First-principles data

At the HSE06 level, an C atom in an interstitial position near the boundary between nitrided SiO₂ and 4H-SiC polar faces (5.5 Å into the amorphous SiO2 from interface 1, the Si face, (0001), of 4H-SiC against nitrided SiO2, bonded to 1 O + 1 Si at charge +2, bonded to 1 O + 2 Si at charge -1) (remark: one site in one model) shows a net magnetic moment (spin only) in charge state 0 of 0.00 Bohr magnetons, a shortest bond distance from the C atom, to a neighbouring O, charge state 0 of 1.215 Å and a partial charge of the carbon atom from intrinsic atomic orbitals, charge state 0 of -0.17 e.

According to HSE06, an As vacancy near the interface of Al₂O₃ on cation-terminated In₀.₅Ga₀.₅As(001) (4.9 Å into the In₀.₅Ga₀.₅As from interface 1, the upper cation-terminated (001) face of In₀.₅Ga₀.₅As against Al₂O₃, site bonded to 2 Ga + 2 In) (remark: one site in one model; the defect moves or rebonds away from this site) has a net magnetic moment (spin only) in charge state -3 of 0.00 Bohr magnetons and a shortest interatomic distance across the vacant site, Ga-In, for charge state q = -3 of 2.63 Å.

At the HSE06 level, an interfacial O-vacancy–NH complex at the orthorhombic HfO₂(100)/amorphous SiO₂ interface (d = 0.7 Å from interface 1, in the o-HfO₂ region) (remark: one site in one model; the passivant doesn't stay bonded at the defect; its depth differs with its charge) shows a net magnetic moment (spin only) in charge state +5 of 1 Bohr magnetons and a maximum Hirshfeld spin moment on a single atom (N), charge state +5 of 0.47 Bohr magnetons.